SevenNet-l3i5 (machine-learned potential) predicts that Sr2Sb2O7 in Cmc21 has a formation energy of -2.02 eV/atom. HSE06+D3(BJ) predicts that Ni3GeTe2 in P6_3/mmc, #194 (remark: doubtful: it includes the strain energy of another functional's geometry) has a formation energy of -0.34 eV/atom. OFR2 predicts that GaCuSrN in P4/nmm, #129 (remark: doubtful: it includes the strain energy of another functional's geometry) has a formation energy of -0.52 eV/atom. PBEsol gives Ba2SnBi2 in Cmc21 a formation energy of -0.74 eV/atom. WC predicts that Ag4TeSe5 in I4/m, #87 has a formation energy of -0.05 eV/atom. TM predicts that Bi3GaAl2Cd3Te3 in Cm, #8 has a formation energy of -0.07 eV/atom. r2SCAN+D3(BJ) predicts that Pd3PtTe8 in C2/m, #12 has a formation energy of -0.38 eV/atom. r2SCAN+rVV10 predicts that a sheet of CrPd2O6 in C2/m (1 layer) has a formation energy of -0.90 eV/atom.